{"formula": "originally adsorbate-free bixbyite In₂O₃(111) following oxygen-to-bromine exchange (6.8 O removed per nm², 2 Br added per O removed)", "case": "removal of one surface atom as InBr3(g), cell area 1.78 nm²", "xc": "RPBE//r2SCAN+rVV10", "remark": "not checked against measurements; a rebuilt layer, which a real surface needn't reach; an upper bound", "energy cost of removal at the easiest site found, with any ligands abstracted from the surface [eV]": -0.17}
{"formula": "4H-SiC/SiO₂ heterostructure formed on the polar faces", "case": "C atom (bonded to 1 O at 1.49 Å and 3 Si at 1.86 to 1.95 Å; 0.7 Å into the 4H-SiC from the interface at the C face (000-1) of 4H-SiC) in a stack", "xc": "HSE06", "remark": "one small model of the interface", "IAO partial charge on C in the ground state [e]": -0.57}
{"formula": "B and Y co-doped wurtzite AlN (4.17% and 4.17% of cation sites, respectively)", "case": "relaxed lattice parameters and positions (zero stress), one Al₄₄B₂Y₂N₄₈ SQS, no configurational averaging", "xc": "r2SCAN+rVV10", "mean Z* of N normal to the c axis [e]": -2.57, "mean Born effective charge of nitrogen parallel to the c axis [e]": -2.71}
{"formula": "substitutional Ta on Al sites at the (101)[010] symmetric tilt grain boundary of θ-phase CuAl₂", "case": "areal solute density 1/0.92 nm⁻²", "xc": "RPBE", "remark": "not checked against measurements; a lower structure of the clean boundary exists", "effect of solute on work of separation, per solute atom, Rice-Wang (positive = cohesion-enhancing, negative = embrittling), ground-state solute site on either fracture surface [eV]": 0.27}
{"formula": "neutral Rb atom interacting with a neutral Pd atom in vacuum", "case": "ΔE = E_pair − ΣE_atom, lowest electronic state identified", "xc": "scalar-relativistic ωB97M-V", "remark": "not checked against measurements", "V(r = 0.3 Å) [eV]": 10240.7, "V(r = 0.35 Å) [eV]": 6934.8, "V(r = 0.4 Å) [eV]": 4930.1, "V(r = 0.45 Å) [eV]": 3470.7, "V(r = 0.5 Å) [eV]": 2492.3, "V(r = 0.6 Å) [eV]": 1397.6}
{"formula": "gas-phase dissociative ionization e⁻ + GaMe(NH3) → Ga(NH3) + CH3⁺ + 2 e⁻", "xc": "B2GP-PLYP-D3(BJ)//ωB97X-D3(BJ)", "remark": "not checked against measurements", "thermochemical threshold at 0 K [eV]": 12.36}
{"formula": "Mn at the Σ9 (114)[1-10] symmetric tilt grain boundary in fcc Cu", "case": "substituting for Cu, 3.69 solute atoms per nm²", "xc": "r2SCAN + Landauer transport", "remark": "this method missed its lab check on pure metals' clean boundaries; a lower structure may exist; what a magnetic solute adds depends strongly on the functional; may not be converged", "segregation-induced change in GB specific resistance [fΩ m²]": 0.088, "RA [fΩ m²]": 0.206, "electron reflection coefficient R (mean) [%]": 18.9, "Landauer conductance per unit cross-sectional area [×10¹⁵ S/m²]": 0.9189}
{"formula": "Al₅W", "sg": "P6₃22, hexagonal", "case": "exchange of a host Al atom with a neighboring Al vacancy, 2.74 Å hop from the 2d to the 6g Al sublattice, along (0, -0.33, 0.25) in crystal coordinates", "xc": "LAK + a wind-force scattering model", "remark": "the same calculation in r2SCAN missed its lab check; the calculated sign isn't robust; its sign is often wrong in transition metals", "electromigration wind-force coefficient K, Z*_wind × ρ, with j parallel to the jump vector (negative = force in the direction of electron flow) [μΩ·cm]": 0.000}
{"formula": "AlN (101̄0) face with all top aluminum sites singly occupied by NH₂ and all top nitrogen sites singly occupied by hydrogen", "case": "N atom (in C3H9AlNO; bonded to 2 H and Al; accepting an H bond from N, donating an H bond to N) of the adsorbed product of the step N-AlMe(OiPr)* + NH3 → N-Al(NH2)(OiPr)* + CH4 (earlier: AlMe2(OiPr) monomer binds at N-H and loses Me as CH4), at a coverage of 1.08/nm²", "xc": "r2SCAN+rVV10", "remark": "the product may have lower forms", "shortest N-H bond distance [Å]": 1.01, "maximum N–H bond length [Å]": 1.02, "bond distance R(N–Al) [Å]": 1.82, "length of the hydrogen bond accepted from nitrogen, measured between H and the acceptor [Å]": 2.20, "r(H···N) as hydrogen-bond donor [Å]": 2.20, "height relative to the topmost heavy atom of the surface before adsorption [Å]": 1.0}
{"formula": "bulk-phase Mo", "sg": "Im-3m", "case": "etch reaction Mo(s) + 3 HCOOH(g) → Mo(HCOO)3(g) + 1.5 H2(g)", "xc": "RPBE//r2SCAN+rVV10", "remark": "only r2SCAN+rVV10 has a lab check's verdict", "overall reaction energy per removed atom [eV]": 1.00}
{"formula": "Si(100)-(2×1), with one I on each dimer atom", "case": "etch step (*Si)2(*SiI)SiI + I(g) → (*Si)2SiI2 + *SiI• (I• breaking the Si-Si dimer bond), 1.18 nm² cell", "xc": "r2SCAN+rVV10", "remark": "not checked against measurements; includes the strain of a crowded layer; without the halogen atom's spin-orbit coupling", "adsorption energy E_ads prior to reaction, with negative values for exothermic adsorption [eV]": -0.55}
{"formula": "tungsten mononitride (WN)", "sg": "Pm3̄m, cubic", "case": "hydrogen trapped by the tungsten vacancy, H coordinated to 3 W, host N in off-lattice positions", "xc": "RPBE on rescaled r2SCAN geometries", "remark": "not checked against measurements", "E_b of interstitial H to the vacancy (no ZPE, E_b > 0 for attraction) [eV]": 0.63, "energy released when the vacancy captures an interstitial H atom (positive if exothermic, with r²SCAN zero-point correction) [eV]": 0.58}
{"formula": "TaF₅ + SiH₂Cl₂ → TaHF₄ + SiHCl₂F (gas-phase ligand exchange)", "xc": "transition-state theory with Eckart tunneling on ωB97M-V//ωB97X-D3(BJ)", "remark": "not checked against measurements", "base-10 logarithm of the limiting high-pressure rate constant k_∞ in cm³ molecule⁻¹ s⁻¹ at 100 °C": -23.6, "base-10 logarithm of the limiting high-pressure rate constant k_∞ in cm³ molecule⁻¹ s⁻¹ at 200 °C": -21.8, "base-10 logarithm of the limiting high-pressure rate constant k_∞ in cm³ molecule⁻¹ s⁻¹ at 300 °C": -20.6, "base-10 logarithm of the limiting high-pressure rate constant k_∞ in cm³ molecule⁻¹ s⁻¹ at 400 °C": -19.7}
{"formula": "indium gallium zinc oxide (ZnInGaO₄)", "sg": "R3m, rhombohedral", "case": "vacant O lattice site, ordered configuration, O site (1 Ga, 3 Zn neighbors), charge state q = 0, n_def = 1 × 10²⁰ cm⁻³, direction-averaged", "xc": "r2SCAN + T-matrix and Boltzmann transport", "remark": "this method missed its lab check; the real, disordered material conducts heat much less well; a lower structure may have been missed; this charge state may not be the stable one", "κ_L at 200 K [W/m-K]": 29.7, "κ_L at 400 K [W/m-K]": 14.0, "κ_L at 600 K [W/m-K]": 9.40}
{"formula": "sublimation 1/2 Al2(C5H10N)2H4(s) → AlC5H12N(g) (C5H10N has SMILES C1CC[N-]CC1)", "case": "molecular crystal in the P21/c structure, primitive cell of 2 formula units", "xc": "rev-vdW-DF2", "remark": "this method missed its lab check on differences between like compounds", "zero-point energy contribution to the sublimation enthalpy [kJ/mol]": -6.7}
{"formula": "Cd", "sg": "P63/mmc", "case": "slip by 1/3[-12-10] on (10-11)", "xc": "RPBE on r2SCAN geometries", "remark": "not checked against measurements", "γ_us (normal and lateral relaxation) [mJ/m²]": 152}
{"formula": "the reaction SiH2Br* → SiHBr* + H* on Si-terminated TiSi(210) (axes b < c < a)", "xc": "RPBE//rev-vdW-DF2", "transition-state energy relative to the adsorbed reactant [eV]": 0.36}
{"formula": "t-phase HfO₂ (P42/nmc) with 6.25% Er (cation-site basis) and 1.56% compensating O vacancies (O-site basis)", "case": "in-plane lattice fixed to the polar phase's (111) plane at -2% biaxial strain, most stable orientation of this phase, one Hf₃₀Er₂O₆₃ special quasirandom structure", "xc": "r2SCAN+rVV10", "remark": "the tetragonal cell is distorted, and is tetragonal only on average", "average effective coordination number of Er": 7.6, "mean bond length at Er sites [Å]": 2.304, "average effective coordination number of Hf": 6.5, "mean bond length at Hf sites [Å]": 2.125, "average effective coordination number of O": 3.3, "mean bond length at O sites [Å]": 2.135}
{"formula": "α-gallium", "case": "DFT-r2SCAN optimised structure, a_0 < c_0 < b_0", "xc": "LAK", "ballistic conductance per unit area across the (001) plane [×10¹⁵ S/m²]": 0.311, "ballistic conductance per unit area across the (100) plane [×10¹⁵ S/m²]": 0.504, "ballistic conductance per unit area across the (010) plane [×10¹⁵ S/m²]": 0.156, "ballistic conductance per unit area across the (110) plane [×10¹⁵ S/m²]": 0.451, "ballistic conductance per unit area across the (101) plane [×10¹⁵ S/m²]": 0.426, "ballistic conductance per unit area across the (011) plane [×10¹⁵ S/m²]": 0.276}
{"formula": "amorphous SiO_x (x = 1.5) in a supercell of composition Si₄₄O₆₆", "case": "one H2 molecule, passing through a ring of 8 Si and 7 O at one periodic cell's bottleneck, centred 1.86 Å from the nearest atom of the undisturbed structure, closest contact 2.23 Å between H of the gas and O of the glass", "xc": "r2SCAN on r2SCAN+rVV10 geometries", "remark": "not checked against measurements; the glass is a bond-switching model", "overall permeation barrier along the optimal minimum-energy path (MEP) through the glass, referenced to the isolated gas species [eV]": 0.76, "energy barrier for diffusion along the easiest path through the glass (highest point minus lowest-energy site) [eV]": 0.81}
{"formula": "polar orthorhombic (Pca21) HfO2 with uncompensated vacancies on 3.12% of the O sites", "case": "(001) film at -2% biaxial strain, Hf32O62 cell", "xc": "r2SCAN+rVV10", "average effective coordination number of Hf": 6.6, "mean bond length at Hf sites [Å]": 2.112, "average effective coordination number of O": 3.4, "mean bond length at O sites [Å]": 2.111}
{"formula": "amorphous mixed oxide of indium, gallium and zinc in the atomic proportions 1:3:6", "case": "O atom (neighbours Ga at 1.85 Å (which has 3 O), Zn at 2.02 Å (4 O), In at 2.18 Å (6 O); 3.07 Å from the defect) at an O vacancy (charge +1; the missing O was bonded to 1 In, 1 Ga and 2 Zn; nearest metals Ga at 1.9 Å, Zn at 2.0 Å, Zn at 2.3 Å, In at 2.8 Å and Ga at 3.5 Å)", "xc": "LAK on r2SCAN geometries", "remark": "not checked against measurements; a learned potential made the glass; this form is never the stable one in HSE06", "one-third of the trace of the ¹⁷O hyperfine tensor [MHz]": -44.3, "principal ¹⁷O hyperfine coupling constant of smallest magnitude [MHz]": -28.0, "intermediate-magnitude principal value of the ¹⁷O hyperfine tensor [MHz]": -28.4, "¹⁷O HFC tensor principal value of greatest magnitude [MHz]": -76.6}
{"formula": "the gas-phase reaction Al(Me-amd)(CH3)2 → Al(CH3NC(CH3)NCH2)(CH3)2 + H", "case": "Me-amd: N,N'-dimethylacetamidinate", "xc": "a collision-limit estimate on PBE0-D3(BJ) with Lindemann falloff", "remark": "not checked against measurements", "log10 of the upper limit to the rate constant in s⁻¹ at 300 °C in 100 Pa of N₂": -15.2}
{"formula": "pristine Ru(0001)", "case": "reaction AlMe3 → AlMe2* + Me* (AlMe3 = trimethylaluminium) at a full inhibitor layer of butanethiol (bound by BuSH → C4H9S* + ½ H2; 5.7 per nm²), less one molecule per cell,, supercell area of 1.57 nm²", "xc": "r2SCAN+rVV10", "remark": "not checked against measurements; the top may be a constrained point on the way into the layer", "transition-state energy referenced to the reactants at infinite separation [eV]": -0.34}
{"formula": "O vacancy filled by one H in amorphous In-Ga-Zn oxide, In:Ga:Zn atomic ratio 2:3:1", "case": "H attached to both Ga (1.61 Å) and Zn (2.03 Å), 2.51 Å from the closest O, charge state q = +1", "xc": "r²SCAN", "remark": "a learned potential made the glass; this method's wavenumbers just missed their lab check", "largest harmonic wavenumber of the hydrogen vibrations [cm-1]": 1678, "Bader net charge on hydrogen [e]": -0.44}
{"formula": "amorphous TiO₂ with 4.1 OH per 100 Å² of surface", "case": "MoCl5 adsorbed on a full inhibitor layer of acetylacetone (enol) (bound by Hacac + OH* → C5H7O2* + H2O; 2.0 per nm²), less one molecule per cell,, supercell area of 1.46 nm²", "xc": "transition-state theory on HSE06-D3(BJ)//r2SCAN+rVV10", "remark": "not checked against measurements; one patch of a glass that a learned potential made; with estimated vibrations", "molecular desorption activation energy from the local Arrhenius slope at 400 °C [eV]": 1.32, "log10 of the rate constant for non-dissociative desorption in s⁻¹ at 250 °C": 4.5, "log10 of the rate constant for non-dissociative desorption in s⁻¹ at 400 °C": 7.3, "log10 of the rate constant for non-dissociative desorption in s⁻¹ at 550 °C": 9.1}
{"formula": "interstitial O near the Si(001)/Si₄O₅N₂ interface", "case": "5.0 Å into the amorphous Si4O5N2 from interface 2, bonded to 1 N + 1 Si at charge 0, bonded to 2 Si at charge -2, Fermi level at the VBM of Si, against O2 molecules", "xc": "HISS", "remark": "one site in one model; not converged with the cell's size; its depth differs with its charge; not checked against measurements", "formation energy (q = -1) [eV]": 0.93}
{"formula": "Al/W co-doped tetragonal Hf₀.₅Zr₀.₅O₂ (P42/nmc) with 12.5% Al and 6.25% W on the cation sites", "case": "relaxed lattice parameters and positions (zero stress), one Hf₁₃Zr₁₃Al₄W₂O₆₄ SQS, no configurational averaging", "xc": "r2SCAN+rVV10", "remark": "the tetragonal cell is distorted, and is tetragonal only on average", "average Bader charge per Al atom [e]": 2.59, "average Bader charge per Hf atom [e]": 2.73, "average Bader charge per Zr atom [e]": 2.69, "average Bader charge per W atom [e]": 3.13, "average Bader charge per O atom [e]": -1.36}
{"formula": "reaction of SiCl₂(OH)-Cl with F⁻ in water that breaks the Si–Cl bond", "case": "3 additional explicit H₂O, etchant at 1 mol L⁻¹, associative reaction path", "xc": "ωB97M-V/C-PCM//B3LYP-D4", "remark": "this method missed its lab check", "ΔG_RC relative to isolated reactants (T = 25 °C) [kJ/mol]": -1.1, "ΔG of TS1 for Si-F bond formation at 25 °C with respect to the separate reactants [kJ/mol]": 29.5, "Gibbs free energy of the intermediate (adduct) relative to the separated reactants at 25 °C [kJ/mol]": -53.4, "Gibbs free energy of TS2 (Si–Cl bond cleavage) relative to the separated reactants at 25 °C [kJ/mol]": -47.9, "ΔG of the product complex vs. separated reactants (25 °C) [kJ/mol]": -82.3}
{"formula": "monoclinic gallium oxide", "case": "oxygen self-interstitial, most favourable atomic arrangement for each defect charge", "xc": "r²SCAN", "remark": "not checked against measurements", "E(0/-2) - E_VBM [eV]": 2.32, "dε(0/-2)/dP, referenced to the VBM [meV/GPa]": 3, "shift per unit pressure of the (0/-2) trap depth measured from the conduction band edge, E_C − E_T [meV/GPa]": 42}
{"formula": "surface reaction SiFN(CH₃)₂_ads → N(CH₃)₂_ads + SiF_ads on NiSi₂(111), Si termination", "xc": "harmonic transition-state theory on RPBE//rev-vdW-DF2", "decadic logarithm of the forward rate coefficient in s⁻¹ at 200 °C": 10.3, "decadic logarithm of the forward rate coefficient in s⁻¹ at 300 °C": 10.9, "decadic logarithm of the forward rate coefficient in s⁻¹ at 400 °C": 11.4, "log10(k_rev/s⁻¹) at 300 °C, per site at unit coverages": 10.5}
{"formula": "non-crystalline SiC hydrogenated to 42 at.% H (cell formula Si₄₀C₄₄H₆₀)", "case": "reaction Si-H + NH3 → Si-NH2 + H2 of one molecule with one Si-H bond, at one 1.48 Å bond picked as typical, with the attacked Si bonded to 1 H, 1 C and 2 Si, and the leaving H to 1 Si", "xc": "r2SCAN on r2SCAN+rVV10 geometries", "remark": "barely checked against measurements; the glass is a bond-switching model; probably about 0.2 eV too low, to judge by coupled cluster on molecules; a higher saddle may lie on the way", "E(TS) − E(free molecule) − E(empty glass) [eV]": 2.51, "transition-state energy above the molecule's lowest state beside the bond [eV]": 2.44}